Q: What does HSE06 hybrid DFT give for GaAlAsSb (Pmm2) (on the lattice of GaAlPSb)?
A: The computed band-gap energy is 1.0 eV.

Q: What does HSE06 hybrid DFT give for Ge2HfTiO6 (Amm2) (on the lattice of Sn2HfTiO6)?
A: The computed band-gap energy is 3.6 eV.

Q: What does GGA-PBE give for cubic HfNiSi (F-43m, #216)?
A: The computed band-gap energy is 0.7 eV.

Task: estimate the GFN1-xTB (tight binding) result for a 2D sheet of MoSSe (both in-plane lattice constants changed by +1%).
Answer: computed band-gap energy 1.1 eV